* TiS2I2, free-standing 2D crystal: PBEsol electron affinity 5.01 eV
* CrSr2BaF8 (#2), (110) slab, thickness t = 7.1 Å: r²SCAN+rVV10 electron affinity 2.02 eV
* Pb2CdSnTe4 (P4mm), (110) surface, 12.6 Å film: HSE06 electron affinity 4.11 eV
* HC2N3 (Cmc21), (110) surface, 7.7 Å film: optB86b-vdW electron affinity 3.65 eV
* clinopyroxene ZnCaGe2O6, (001) slab, thickness t = 7.9 Å: LDA electron affinity 4.13 eV
* YHOSe (#11), (010) slab, thickness t = 17.8 Å: HISS electron affinity 1.87 eV
* Pb5SSe3Te (#107), (100) slab, thickness t = 8.7 Å: HISS electron affinity 3.47 eV
* SnPbCa2O6 (#14), (010) slab, thickness t = 11.6 Å: SCAN+rVV10 electron affinity 5.12 eV
* AlCsTe2 (#15), (001) slab, thickness t = 11.9 Å: sX-LDA electron affinity 2.78 eV
* ThOI2 (#160), free-standing 2D crystal, thickness 1 layer: HSE12 electron affinity 3.76 eV
* CdBaOPo (#186), (11-20) slab, thickness t = 11.1 Å: HSE06 electron affinity 2.69 eV
* monoclinic fergusonite NbLuO4, (010) slab, thickness t = 16.2 Å: HISS+SOC electron affinity 3.17 eV
* VCs2Cl4Br2 (#139), (100) slab, thickness t = 11.0 Å: r2SCAN electron affinity 5.79 eV
* GaIn3N2As2 (#8), (010) slab, thickness t = 7.7 Å: HSE06 electron affinity 4.13 eV
* IrCeSb (#62), (010) slab, thickness t = 6.8 Å: MS-B86bl electron affinity 3.34 eV
* SnZnCu2SeTe3 (#8), (010) slab, thickness t = 12.7 Å: r²SCAN+D3(BJ)-ATM electron affinity 4.30 eV